Simulation summary

Ti2VTe4 in Cm; DFT-r2SCAN; V-site V$_{zz}$ -1.12 ×10²¹ V/m²; asymmetry parameter of the electric field gradient at V 0.72; absolute value of eQV_zz/h at the vanadium nucleus 1.41 MHz; highest V NQR frequency 0.285 MHz
Ca2Pt6SiB in R-3m; DFT-r2SCAN; Ca-site V$_{zz}$ 0.94 ×10²¹ V/m²; asymmetry parameter of the electric field gradient at Ca 0.00; absolute value of eQV_zz/h at the calcium nucleus 0.927 MHz; highest Ca NQR frequency 0.199 MHz; Si-site V$_{zz}$ -5.39 ×10²¹ V/m²; asymmetry parameter of the electric field gradient at Si 0.00
monoclinic TlBiCdTe$_{3}$ in P2$_{1}$/m, #11; r2SCAN+rVV10; Cd-site V$_{zz}$ 2.30 ×10²¹ V/m²; asymmetry parameter of the electric field gradient at Cd 0.88
monoclinic Ca$_{2}$Zn$_{3}$Ga in Cm, #8; DFT-r2SCAN; Ga-site V$_{zz}$ 3.87 ×10²¹ V/m²; asymmetry parameter of the electric field gradient at Ga 0.43; absolute value of eQV_zz/h at the gallium nucleus 16.0 MHz; highest Ga NQR frequency 8.24 MHz
monoclinic Rb$_{3}$LiU$_{2}$Se$_{6}$ in C2/m, #12; r2SCAN+rVV10; Li-site V$_{zz}$ 0.03 ×10²¹ V/m²
orthorhombic Ni$_{5}$AlB$_{2}$ in Immm, #71; DFT-r2SCAN; Al-site V$_{zz}$ -1.27 ×10²¹ V/m²; asymmetry parameter of the electric field gradient at Al 0.75; absolute value of eQV_zz/h at the aluminum nucleus 4.50 MHz; highest Al NQR frequency 1.24 MHz; B-site V$_{zz}$ -0.37 ×10²¹ V/m²; asymmetry parameter of the electric field gradient at B 0.24
Fr2BePo2 in Ibam; r2SCAN+rVV10; Po-site V$_{zz}$ -36.6 ×10²¹ V/m²; asymmetry parameter of the electric field gradient at Po 0.33
RhZn2Ge in P63/mmc; DFT-r2SCAN; Ge-site V$_{zz}$ 19.5 ×10²¹ V/m²; asymmetry parameter of the electric field gradient at Ge 0.00; absolute value of eQV_zz/h at the germanium nucleus 92.6 MHz; highest Ge NQR frequency 15.4 MHz
tetragonal MgTa$_{3}$Ru$_{4}$ in I4/mmm, #139; DFT-r2SCAN; Mg-site V$_{zz}$ 0.05 ×10²¹ V/m²; asymmetry parameter of the electric field gradient at Mg 0.00; absolute value of eQV_zz/h at the magnesium nucleus 0.254 MHz; highest Mg NQR frequency 0.076 MHz; Ru-site V$_{zz}$ 0.21 ×10²¹ V/m²; asymmetry parameter of the electric field gradient at Ru 0.94
monoclinic TlLuBeF$_{6}$ in P2$_{1}$/m, #11; DFT-r2SCAN; Tl-site V$_{zz}$ 2.68 ×10²¹ V/m²; asymmetry parameter of the electric field gradient at Tl 0.60; Lu-site V$_{zz}$ 7.56 ×10²¹ V/m²; asymmetry parameter of the electric field gradient at Lu 0.85; absolute value of eQV_zz/h at the lutetium nucleus 638 MHz; highest Lu NQR frequency 126 MHz
TlWOCl4 in C2/m; r2SCAN+U+rVV10; Tl-site V$_{zz}$ 4.58 ×10²¹ V/m²; asymmetry parameter of the electric field gradient at Tl 0.73; W-site V$_{zz}$ -21.7 ×10²¹ V/m²; asymmetry parameter of the electric field gradient at W 0.29; O-site V$_{zz}$ 1.40 ×10²¹ V/m²; asymmetry parameter of the electric field gradient at O 0.21
tetragonal HfRh$_{2}$Au in P4/mmm, #123; DFT-r2SCAN; Hf-site V$_{zz}$ -2.32 ×10²¹ V/m²; asymmetry parameter of the electric field gradient at Hf 0.00; absolute value of eQV_zz/h at the hafnium nucleus 189 MHz; highest Hf NQR frequency 40.5 MHz; Rh-site V$_{zz}$ -5.11 ×10²¹ V/m²; asymmetry parameter of the electric field gradient at Rh 0.20
Y6SnAs2Se3 in C2/m; r2SCAN+rVV10; As-site V$_{zz}$ 1.65 ×10²¹ V/m²; asymmetry parameter of the electric field gradient at As 0.60; absolute value of eQV_zz/h at the arsenic nucleus 12.4 MHz; highest As NQR frequency 6.56 MHz
Ag6ClF5 in C2/m; DFT-r2SCAN; Cl-site V$_{zz}$ -1.45 ×10²¹ V/m²; asymmetry parameter of the electric field gradient at Cl 0.26; absolute value of eQV_zz/h at the chlorine nucleus 2.86 MHz; highest Cl NQR frequency 1.45 MHz
trigonal BaGe$_{2}$ in P$\bar{3}$m1, #164; DFT-r2SCAN; Ba-site V$_{zz}$ 0.69 ×10²¹ V/m²; asymmetry parameter of the electric field gradient at Ba 0.00; absolute value of eQV_zz/h at the barium nucleus 3.92 MHz; highest Ba NQR frequency 1.96 MHz; Ge-site V$_{zz}$ -7.24 ×10²¹ V/m²; asymmetry parameter of the electric field gradient at Ge 0.00
Hf2Pd8P in Immm; DFT-r2SCAN; Hf-site V$_{zz}$ -14.3 ×10²¹ V/m²; asymmetry parameter of the electric field gradient at Hf 0.45; absolute value of eQV_zz/h at the hafnium nucleus 1167 MHz; highest Hf NQR frequency 245 MHz; P-site V$_{zz}$ 5.38 ×10²¹ V/m²; asymmetry parameter of the electric field gradient at P 0.51
Ca2Ni4As3P in P-4m2; DFT-r2SCAN; Ca-site V$_{zz}$ 0.28 ×10²¹ V/m²; asymmetry parameter of the electric field gradient at Ca 0.16; absolute value of eQV_zz/h at the calcium nucleus 0.273 MHz; highest Ca NQR frequency 0.058 MHz; P-site V$_{zz}$ -5.00 ×10²¹ V/m²; asymmetry parameter of the electric field gradient at P 0.00
triclinic Sr$_{13}$Rh$_{2}$ in P$\bar{1}$, #2; DFT-r2SCAN; Rh-site V$_{zz}$ -1.09 ×10²¹ V/m²; asymmetry parameter of the electric field gradient at Rh 0.15
cubic Ra$_{2}$YbSnO$_{6}$ in Fm$\bar{3}$m, #225; DFT-r2SCAN; Ra-site V$_{zz}$ -1.24 ×10²¹ V/m²; asymmetry parameter of the electric field gradient at Ra 0.19; Sn-site V$_{zz}$ -2.57 ×10²¹ V/m²; asymmetry parameter of the electric field gradient at Sn 0.09; O-site V$_{zz}$ 7.62 ×10²¹ V/m²; asymmetry parameter of the electric field gradient at O 0.11
triclinic ZnVF$_{6}$ in P$\bar{1}$, #2; r2SCAN+U; Zn-site V$_{zz}$ -1.91 ×10²¹ V/m²; asymmetry parameter of the electric field gradient at Zn 0.22; absolute value of eQV_zz/h at the zinc nucleus 5.62 MHz; highest Zn NQR frequency 1.67 MHz; V-site V$_{zz}$ 11.0 ×10²¹ V/m²; asymmetry parameter of the electric field gradient at V 0.14
monoclinic AcBeBrF$_{4}$ in C2/m, #12; DFT-r2SCAN; Be-site V$_{zz}$ 0.24 ×10²¹ V/m²; asymmetry parameter of the electric field gradient at Be 0.75; absolute value of eQV_zz/h at the beryllium nucleus 0.306 MHz; highest Be NQR frequency 0.166 MHz; Ac-site V$_{zz}$ 12.9 ×10²¹ V/m²; asymmetry parameter of the electric field gradient at Ac 0.73
monoclinic Cs$_{2}$NaMnF$_{6}$ in C2/m, #12; r2SCAN+U; Na-site V$_{zz}$ -0.76 ×10²¹ V/m²; asymmetry parameter of the electric field gradient at Na 0.09; absolute value of eQV_zz/h at the sodium nucleus 1.92 MHz; highest Na NQR frequency 0.959 MHz
monoclinic PbLu$_{2}$F$_{8}$ in C2/m, #12; DFT-r2SCAN; Pb-site V$_{zz}$ 7.52 ×10²¹ V/m²; asymmetry parameter of the electric field gradient at Pb 0.36; Lu-site V$_{zz}$ 10.2 ×10²¹ V/m²; asymmetry parameter of the electric field gradient at Lu 0.03; absolute value of eQV_zz/h at the lutetium nucleus 858 MHz; highest Lu NQR frequency 184 MHz
monoclinic Pt$_{4}$Ge$_{2}$Bi$_{3}$ in C2/m, #12; DFT-r2SCAN; Ge-site V$_{zz}$ 14.5 ×10²¹ V/m²; asymmetry parameter of the electric field gradient at Ge 0.26; absolute value of eQV_zz/h at the germanium nucleus 68.6 MHz; highest Ge NQR frequency 11.4 MHz